Simulation summary

Task: estimate the ωB97X-D3(BJ) result for the product complex of the gas-phase ligand exchange Ti(CH3)CpCl2 + Al(CH3)3 → Ti(CH3)2CpCl + Al(CH3)2Cl (singlet).
Answer: Ti-Cl bond length (bond that breaks during the reaction) 2.53 Å, Mayer bond order for the titanium–chlorine bond that undergoes cleavage in the reaction 0.57, Al-C bond length (bond that breaks during the reaction) 4.37 Å, Mayer bond order for the aluminum–carbon bond that undergoes cleavage in the reaction 0.00, titanium–carbon distance for the bond that the reaction forms 2.09 Å and Ti-C MBO (bond formed on reaction) 1.17

Q: What does r2SCAN give for an In atom (bonded to 5 O; 3.47 Å from the defect) at interstitial H (charge -1; as H on metal; nearest metals In at 1.7 Å, In at 2.0 Å, In at 3.1 Å, In at 3.5 Å and Ga at 3.7 Å) in amorphous indium gallium zinc oxide with an atomic ratio of In:Ga:Zn = 10:1:1 (remark: not checked against measurements; a learned potential made the glass; usually not the lowest form at this charge; without the cell's charged background, about 0.2 eV higher per unit of positive charge; with the core hole its sign may differ)?
A: The ΔEB(In 1s, initial state) with respect to the pristine-film In average is 0.19 eV and the initial-state indium 1s core-electron binding energy minus that of the same atom without the defect is 0.00 eV.

Task: estimate the RPBE result for C on S's site next to N on S's site in 2H-MoS2 (P63/mmc) (2H polytype, at the measured lattice, charge -1, C3v symmetry, local vibrational mode: the 3rd highest of 4, 2-fold degenerate).
Answer: harm. freq. 627 cm⁻¹

Q: What does HSE06-D3(BJ)//r2SCAN+rVV10 give for the reaction O-BCl2* + H2O2 → O-BCl(OOH)* + HCl (co-reactant's ligand exchange; following O-H* + BCl3 → O-BCl2* + HCl; the grafted B is bonded to one O of the surface) on hydroxylated α-cristobalite SiO2(101) (single silanols, 4.9 OH/nm²) (1.63 nm² cell)?
A: The calculated electronic gap of the thin slab model with its surface states prior to the reaction step is 7.48 eV, the energy of the slab's highest occupied state with respect to vacuum prior to reaction is -8.95 eV, the vacuum-referenced LUMO level of the slab prior to the reaction is -1.47 eV, the calculated transition-state bandgap of the thin slab with surface states included is 6.62 eV, the calculated final-state band gap Eg of the thin slab (with surface states, without any gas-phase product) is 6.78 eV and the E_HOMO (slab, vs. vacuum, after reaction, any gas product removed) is -8.36 eV.

Task: estimate the RPBE//rev-vdW-DF2 result for the reaction N2H4* → 2 NH2* on Ir(111) precovered with 2.5 Me-amd per nm² (1.61 nm² cell, Me-amd: N,N'-dimethylacetamidinate) (remark: the clean surface's cell may differ in width).
Answer: TS energy shift, covered minus clean surface, gas-referenced 0.82 eV

Q: What does r2SCAN give for a Ga atom (bonded to 5 O at 1.87 to 2.10 Å) in amorphous InGaO_x (In/Ga = 1/5) (defect-free, quenched sample 7) (remark: such values missed their lab check; a learned potential made the glass)?
A: The ⁷¹Ga quadrupolar coupling constant C_Q is 20.9 MHz and the electric field gradient asymmetry parameter is 0.19.

Task: estimate the r2SCAN on HSE06 geometries result for a substitutional Au dopant next to an interstitial vanadium atom in silicon (charge +2, spin 1, about C2v symmetry, nucleus: V with 9 Si at 2.45 to 2.77 Å and 1 Au at 2.75 Å, part of the defect and with the most spin) (remark: not checked against measurements).
Answer: ⁵¹V quadrupolar coupling constant 3.32 MHz

Task: estimate the r2SCAN + harmonic transition-state theory result for He_i migration in tungsten carbide (P-6m2) (in the fastest direction, along [001], under 1 bar of He, as if the solution stayed dilute and no compound formed) (remark: not checked against measurements).
Answer: log₁₀ of the permeability Φ (atoms m⁻¹ s⁻¹) at 100 °C -73.6, log₁₀ of the permeability Φ (atoms m⁻¹ s⁻¹) at 400 °C -33.6 and log₁₀ of the permeability Φ (atoms m⁻¹ s⁻¹) at 800 °C -15.1

Q: What does RPBE on rescaled rev-vdW-DF2 geometries give for near-surface diffusion of atomic F into the Rh(100) slab (the most weakly bound atom of an adsorbed layer of 10.4 F atoms/nm² (6 per cell), with the others left on the surface, from its most stable site up to 2.15 Å deep to that 2.15 to 4.3 Å deep) (remark: not checked against measurements; metastable, as a structure with another adatom moved lies lower; the saddle leads to a state with a displaced host atom; the saddle leads to a state with another adatom moved; not the effective barrier, as the route passes a lower minimum that would trap the atom)?
A: The transition-state energy relative to the initial state, excluding zero-point energy is 2.40 eV.

Q: What does PBE0-D3(BJ) on r2SCAN+rVV10 geometries give for the reaction Ge-Se + CH3OH → Ge-OCH3 + H-Se of one molecule with one Ge-Se bond in glassy GeSe (at one 2.36 Å bond picked for a low transition state, with the attacked Ge bonded to 4 Se, and the leaving Se to 2 Ge at an angle of 97° to the bond) (remark: not checked against measurements; a learned potential made the glass)?
A: The reactant complex energy with respect to the isolated molecule and the empty glass is -0.78 eV.

Task: estimate the r2SCAN result for a Be dopant on a Si site in niobium disilicide (P6222).
Answer: q_Bader(Be) 0.99 e, magnetic moment on the Be atom 0 μ_B, trace of the relaxation volume tensor -1.7 Å³, nearest Be–Si separation 2.47 Å and nearest Be–Nb separation 2.63 Å

Task: estimate the rev-vdW-DF2//r2SCAN+rVV10 result for the reaction HBr(g) → HBr(surface, split or whole) on initially bare amorphous Al2O3 surface at an adsorbed HBr coverage of 9.9 nm⁻² (1.11 nm² cell) (remark: not checked against measurements; a rebuilt layer, which a real surface needn't reach; one patch of a glass that a learned potential made).
Answer: coverage-averaged reaction energy, 0 → this coverage -1.02 eV and mean energy of reaction for raising the coverage from 7.2 per nm² to this value -0.52 eV